| Compound | Symmetry | System | Method | ε<sub>zz</sub> (z normal to the (001) plane) [%] |
|---|---|---|---|---|
| tetragonal ordered BaSe<sub>0.5</sub>S<sub>0.5</sub> | No. 123 | +3.6% biaxial strain in the (001) plane | GGA-PBEsol | -1.027 |
| tetragonal MoCSi | No. 107 | +0.8% biaxial strain in the (001) plane | GGA-PBEsol | -0.292 |
| tetragonal Sr<sub>2</sub>RuNbO<sub>6</sub> | No. 87 | +0.8% biaxial strain in the (001) plane | GGA-PBEsol | -0.514 |
| tetragonal ordered Hf<sub>0.5</sub>Zr<sub>0.25</sub>Ti<sub>0.25</sub>O<sub>2</sub> | No. 121 | +2% biaxial strain in the (001) plane | GGA-PBE | -1.148 |
| tetragonal LaAlO<sub>3</sub> (lanthanum aluminate) | No. 140 | +3% biaxial strain in the (001) plane | GGA-PBE | -2.108 |
| La2O2Te | I4/mmm | -1% biaxial strain in the (001) plane | GGA-PBE | 0.751 |
| tetragonal RuCoSnAl | No. 99 | -2% biaxial strain in the (001) plane | GGA-PBE | 1.897 |
| tetragonal Ba<sub>2</sub>CdSnH<sub>8</sub> | No. 99 | -2% biaxial strain in the (001) plane | PBE+D3(BJ) | 2.114 |
| tetragonal BaAl<sub>4</sub> | No. 139 | +1.5% biaxial strain in the (001) plane | r²SCAN | -0.850 |
| WReO6 | P4/mmm | -0.75% biaxial strain in the (001) plane | GGA-PBE | 0.113 |
| BiSc2InN4 | P4/mmm | -1% biaxial strain in the (001) plane | GGA-PBEsol | 0.641 |
| tetragonal ordered BaHf<sub>0.5</sub>Zr<sub>0.5</sub>P<sub>2</sub> | No. 99 | +1% biaxial strain in the (001) plane | GGA-PBEsol | -0.586 |
| Zn5S4Te | I-4m2 | -4.5% biaxial strain in the (001) plane | DFT-LDA | 5.421 |
| tetragonal Ru<sub>8</sub>CuAl<sub>7</sub> | No. 139 | +1.5% biaxial strain in the (001) plane | r²SCAN | -1.400 |
| tetragonal ordered Ga<sub>0.5</sub>Al<sub>0.5</sub>Sb | No. 115 | -3% biaxial strain in the (001) plane | GGA-PBE | 2.650 |
| tetragonal ordered TiPtSi<sub>0.5</sub>Ge<sub>0.5</sub> | No. 115 | -1.6% biaxial strain in the (001) plane | GGA-PBE | 2.020 |